DFT results

crystal	space group	system	method	remark	result
ordered In0.4Al0.6As	I-4m2, no. 119	at 4 GPa	PBEsol	-	volume 23.5 Å^3/atom
ordered Cd0.75Zn0.25Se	Amm2, no. 38	+2.4% shear strain between [010] and [100]	PBEsol	-	strain energy per atom 0.495 meV atom⁻¹; shearing stress (τ) 0.248 GPa
ScNb3Zr2	P-62m, no. 189	-	r2SCAN	without LO-TO splitting	highest optical phonon frequency at Γ 243 cm-1
Ba2LuVO6	Fm-3m	-	mBJ	-	hole effective mass m_h* harmonically averaged over directions 1.931 m0